{"formula": "MgPt3O6", "sg": "Cmmm", "xc": "LDA", "remark": "doubtful: it includes the strain energy of another functional's geometry", "E_form [eV atom⁻¹]": -1.31}
{"formula": "Fr2Rb2CuAg3Te4", "sg": "Cm", "xc": "r2SCAN", "theoretical band-gap energy [eV]": 0.75}
{"formula": "Gd3AlC", "sg": "Pm-3m", "xc": "PBEsol+U", "volume [Å³ per atom]": 23.5}
{"formula": "VMo", "sg": "Fd-3m", "xc": "LDA", "E_form [eV atom⁻¹]": -0.11}